Compound, Space group, System, Functional, Remark, "Relaxed ΔW_sep per Se atom (bulk-to-surface E_seg, negative if embrittling) [eV]", Relative change in relaxed work of separation with respect to the pure crystal [%]
Al, "Fm-3m, No. 225", "(111) cleavage through a layer of substitutional Se on Al sites, Γ_Se = 3.63 nm⁻² (1 per 4 primitive 2D cells), cell charge q = 0, cleaved between atomic planes spaced by 2.30 Å", PBEsol on rescaled r²SCAN geometries, the same calculation in r2SCAN missed its lab check, -1.47, -43.1